## L12 Fe3Pt (Pm-3m)
revPBE results
K_0: 177 GPa

## ZnAl2GeO6 (P-6m2), at 4.5 GPa
rev-vdW-DF2 results
average DOS within approximately ±0.2 eV of the Fermi level: 0.086 states/eV per atom

## GdZn3 (Pmmm)
PBE results
remark: not the ground state
average DOS within approximately ±0.2 eV of the Fermi level: 0.821 states/eV per atom
Fermi velocity averaged over the Fermi surface: 4.244 10⁵ m/s
spin polarization near E_F: -14.07 %
maximum atom-resolved spin moment: 6.969 μB

## PtAgCuNi (Pmmm)
PBE results
formation enthalpy: 0.02 eV atom⁻¹

## HfSnTe4 (I-4), +2.4% biaxial strain parallel to (001)
CHGNet 0.3.0 (machine-learned potential) results
E(ε) − E(0): 1.673 meV/atom
mean in-plane stress (negative in compression): 0.226 GPa

## AlGaO3 (R3c)
PET-OMAD-S (machine-learned potential) results
remark: without LO-TO splitting
highest Γ-point phonon frequency: 691 cm⁻¹

## In2GaAlO6 (R3), +2.4% biaxial strain in the (0001) plane
PBEsol results
mean in-plane stress (negative in compression): 9.052 GPa

## InBeN (P2_1/c)
vdW-DF2 results
calculated band gap E_g: 0.00 eV

## C5Si7 (P3m1), at 4.5 GPa
GFN1-xTB (tight binding) results
average DOS within approximately ±0.4 eV of the Fermi level: 0.162 states/eV per atom

## pyrochlore Lu2Ti2O7 (Fd-3m)
PBE0 results
calculated band gap E_g: 5.00 eV

## CaMgPI (R3m)
PBE0@PBE results
calculated band gap E_g: 3.38 eV

## Mg2Hf3O8 (P6_3mc)
PBE0 results
calculated band gap E_g: 6.82 eV

## zincblende SiGe (F-43m), -0.8% biaxial strain parallel to (110)
PBE results
lowest Γ-point phonon frequency excluding acoustic modes (imaginary reported as negative): 400.3 cm⁻¹

## HfGe2Si3N8 (Cm)
PBEsol results
unit-cell edge length a: 9.957 angstrom
lattice parameter b: 5.775 angstrom
lattice parameter c: 5.788 angstrom
density: 6.336 g/cm³
mean nearest-neighbour (NN) spacing: 1.870 angstrom
β angle of the conventional unit cell: 125.0 degrees

## Ba3ZrTi2O9 (P4mm), at 5 GPa
PBE0 results
calculated band gap E_g: 4.01 eV

## NbWTi2O8 (Imm2), uniaxially strained by +2% along [010], zero transverse strain
PBE results
calculated band gap E_g: 0.00 eV

## Pb4SSe3 (P4/mmm), ε_[001] = -3%, uniaxial
PBEsol results
volume per atom: 27.0 A^3/atom

## Ga5AlN3Sb3 (Pm), +1% biaxial strain parallel to (010)
PBE results
maximum first-shell Al–neighbour separation r_max: 1.975 angstrom

## Sb2S3 (R-3m), +1.5% biaxial strain parallel to (0001)
PBE+D3(BJ) results
lowest Γ-point phonon frequency excluding acoustic modes (imaginary reported as negative): 55.04 cm⁻¹

## Ba2TiRuO6 (P4/mmm), +1.5% biaxial strain in the (100) plane, other dimensions held
PBE results
average DOS within approximately ±0.2 eV of the Fermi level: 0.392 states/eV per atom
spin polarization near E_F: 18.86 %
E(ε) − E(0): 6.062 meV/atom
mean in-plane stress (negative in compression): 5.070 GPa

## In5Sn (C2/m), -0.75% biaxial strain in the (010) plane
PBEsol results
unit-cell edge length a: 16.58 angstrom
lattice parameter b: 3.456 angstrom
lattice parameter c: 5.541 angstrom
density: 7.483 g/cm³
mean nearest-neighbour (NN) spacing: 3.253 angstrom
shortest In nearest-neighbour distance: 3.247 angstrom

## Pb2SSe (R-3m)
PBEsol results
total energy with respect to the C2/m structure: -2.24 meV/atom

## LaRhSn3 (I4mm)
PBEsol results
average DOS within approximately ±0.2 eV of the Fermi level: 0.367 states/eV per atom

## Cs5RbBr6 (P2/m), uniaxially strained by -2.4% along [100], zero transverse strain
PBE results
E(ε) − E(0): 2.003 meV/atom
stress along the uniaxial loading direction (positive for tension): -0.609 GPa

## Ta4AlTe4Se4 (F-43m)
PBEsol results
volume per atom: 24.6 A^3/atom

## FeCo7 (Cmm2)
MACE-MPA-0 (machine-learned potential) results
K_0: 181 GPa

## GeSnC2 (R3m), +2.4% uniaxial strain along [0001]
PBE results
unit-cell edge length a: 3.417 angstrom
lattice parameter c: 17.96 angstrom
density: 5.909 g/cm³
mean nearest-neighbour (NN) spacing: 1.847 angstrom
shortest Ge nearest-neighbour distance: 2.104 angstrom
maximum first-shell Ge–neighbour separation r_max: 2.104 angstrom

## CaGa2 (R-3m), on the lattice of CaSi2
r2SCAN results
calculated band gap E_g: 0.00 eV

## Ti5C2N3 (I4/mmm), -1% biaxial strain parallel to (110)
PBEsol results
volume per atom: 9.4 A^3/atom

## CsTlHfF6 (P3m1)
WC results
remark: without LO-TO splitting
highest Γ-point phonon frequency: 586 cm⁻¹

## MoWO5 (Cmmm)
PBEsol results
density: 4.850 g/cm³
mean nearest-neighbour (NN) spacing: 1.860 angstrom
unit-cell edge length a: 7.384 angstrom
lattice parameter b: 9.027 angstrom
lattice parameter c: 7.391 angstrom

## MgV2O6 (C2/m)
PBE results
remark: doubtful
electron effective mass m*: 2.74 m0